We ran PET-OMat-S (machine-learned potential) on RhCoHf2 (P4/mmm) and found that its volume is 17 Å³ per atom.
When CdKRbO2 (I4mm) (+3% (001) biaxial strain) is calculated with r2SCANh, the computed band gap is 2.8 eV.
We ran HSE06 on TiPt2S3Se3 (R3) (on the lattice of TiSn2S3Se3) and found that its computed band gap is 1.6 eV.
We ran B1WC on Ga2In3P4As (I-4m2) (at a pressure of 1.5 GPa) and found that its computed smallest direct gap is 1.494 eV.
We ran GLLB-SC on BiSb3S2Se2Te2 (Pm) (uniaxially strained by -1.2% along [100]) and found that its computed band gap is 0.6 eV.
We ran r²SCAN on RhNi2Pt2 (C2/m) and found that its volume is 13 Å³ per atom.
When Na2CN2 (C2/m) (+2% (001) biaxial strain) is calculated with HSE06, the lattice constant a is 5.113 Å, the lattice constant b is 5.087 Å, the lattice constant c is 5.482 Å, the density is 2.129 g/cm³, the mean distance to the nearest neighbour is 1.697 Å and the shortest distance from N to its first shell of neighbours is 1.232 Å.
When palmierite-type V2Ba3O8 is calculated with HSE06+BSE, the binding energy of the lowest direct exciton is 1.958 eV and the refractive index at 589 nm with excitons is 1.995.